Computed values

[r²SCAN+rVV10 shifted to the HSE06 gap] Cd2Cl7Fr3 (I4/mmm): long-wavelength index of refraction = 1.76, ion-clamped dielectric constant = 3.11, n at 589 nm = 1.80, long-wavelength Δn = 0.006, 589 nm birefringence = 0.006, constringence = 36
[r²SCAN shifted to the HSE06 gap] AsCdF6Rb (P312): long-wavelength index of refraction = 1.54, ion-clamped dielectric constant = 2.37, n at 589 nm = 1.56, long-wavelength Δn = 0.037, 589 nm birefringence = 0.041, constringence = 35